{"compound": "LaNi₃ZnAl", "space_group": "#10", "method": "PBEsol", "volume [Å³ per atom]": 15}
{"compound": "InBP₂", "space_group": "#160", "system": "+2.4% uniaxial deformation along [11̄00], cell otherwise fixed", "method": "HSE06", "theoretical band gap [eV]": 0.6}
{"compound": "PbNbNO₂", "space_group": "#108", "method": "r²SCAN", "mean electronic relative permittivity": 7.155, "long-wavelength refractive index (mean over directions)": 2.675}
{"compound": "In2Al3P2Sb3", "space_group": "R3m", "method": "HSE06", "theoretical band gap [eV]": 0.2}